DFT results

Au3Cu2 (C2/m) | PET-MAD-S 1.6 (machine-learned potential) | G_VRH 28.48 GPa | E_Hill 79.55 GPa | isotropic Poisson ratio (VRH) 0.397 | polycrystalline longitudinal sound velocity 3.277 km/s | transverse sound velocity vt of the polycrystalline aggregate 1.357 km/s | Debye temperature derived from elastic moduli 183.7 K
MnNiS4 (Imma), N_S (next to 2 Mn and 1 Ni), 12.5% N | DFT-HSE06 (remark: not the ground state) | electronic density of states near the Fermi level (within about 0.4 eV) 0.139 states/eV per atom | DOS spin polarization near EF 87.37 % | total spin magnetic moment of the cell 5 Bohr magnetons
OsAl, film, in (110) orientation,, about 11 Å thick, with Fe for the outermost Os | DFT (LDA) | electronic density of states near the Fermi level (within about 0.2 eV) 0.909 states/eV per atom | DOS spin polarization near EF -30.54 % | maximum local spin moment 2.132 Bohr magnetons
SrAuAl (Pnma) | DFT-PBEsol | volume 23 Å3/atom
TaRh5Ga4 (P4/mmm), (1 1 0)-oriented surface, 8.3 Å film | DFT-PBEsol | E_vac − EF 4.8 eV
Tl3In2I5 (C2/m), neutral V_I (next to 1 In and 5 Tl), 30-atom cell, from the pure elements | r2SCAN+rVV10 (remark: doubtful) | formation energy 3.1 eV
PdPtSb2 (P-3m1), neutral H_i, 36-atom cell | rev-vdW-DF2 | electronic density of states near the Fermi level (within about 0.4 eV) 0.491 states/eV per atom
GeAs2Te4 (R-3m), Mn_Ge, 1 in 4 | DFT-HSE06 (remark: doubtful: it includes the strain energy of another functional's geometry) | substitutional energy -1.2 eV